DFT results

* bulk fcc Cu without defects, stretched perpendicular to the (55-1) plane at 0 K, zero lateral and shear strain, smallest unit cell, which cannot slip, positive values tensile: DFT-r2SCAN σ_n at ε = 30% 21.9 GPa, σ_n at ε = 33% 21.9 GPa, σ_n at ε = 36% 21.8 GPa
* Zr substituting for Ni at the Σ5 (210)[001] symmetric tilt grain boundary in CsCl-type NiAl, 88-site bicrystal, 5.7 Å wide at its narrowest, GBs every 14 Å, one Zr atom per 0.37 nm² of GB, strained along the GB normal at 0 K with lateral lattice constants fixed, ε = 0 at the pristine bicrystal length, positive = tensile: DFT-PBEsol (remark: a rearranged structure's, as it has already given way in part) σ_n at ε = 12% 8.8 GPa, σ_n at ε = 15% 12.4 GPa, σ_n at ε = 18% 14.9 GPa
* Σ9 (221) symmetric tilt boundary about [1-10] in fcc Au, with Tl on an Au site, 76-site bicrystal, 5.8 Å wide at its narrowest, GBs every 13 Å, one Tl atom per 0.51 nm² of GB, strained along the GB normal at 0 K with lateral lattice constants fixed, ε = 0 at the pristine bicrystal length, positive = tensile: RPBE σ_n at ε = 0% -0.9 GPa, σ_n at ε = 3% 2.3 GPa, σ_n at ε = 6% 2.6 GPa, σ_n at ε = 9% 3.0 GPa, σ_n at ε = 12% 3.6 GPa, σ_n at ε = 15% 4.5 GPa